DFT results

compound  symmetry  system  theory  remark  result
orthorhombic HfO₂ (hafnia)  Pca2₁  pair made of a N-on-O substitution and a N-on-O substitution, charge +3, spin 1/2, on the O site with 3 Hf at a mean 2.10 Å and the O site with 4 Hf at a mean 2.18 Å, about C1 symmetry, nucleus: Hf with 6 O at 1.96 to 2.35 Å and 2 N at 2.21 to 2.70 Å, 2.7 Å from the atom with the most spin  DD-PBE0 on HSE06 geometries  the electron may be partly the host's own  net spin on the atom (in its Voronoi cell) 0.031 electrons
N/Ru(0001) at a coverage of 1.3 atoms/nm²  -  recoil ejection of N from the surface, T = 0 K, cell area A = 0.76 nm², outward recoil ⊥ surface, outermost N bound to 3 substrate Ru atoms  r2SCAN molecular dynamics  this method missed its lab check on differences between elements' cohesive energies; from the kinematics of one elastic head-on hit from behind, so not a sputtering threshold  minimum He ion energy to give the threshold recoil 9.27 eV; minimum Ne ion energy to give the threshold recoil 6.63 eV; minimum Ar ion energy to give the threshold recoil 8.34 eV; minimum Kr ion energy to give the threshold recoil 13.1 eV; minimum Xe ion energy to give the threshold recoil 18.4 eV; minimum electron energy to give the threshold recoil 39.4 keV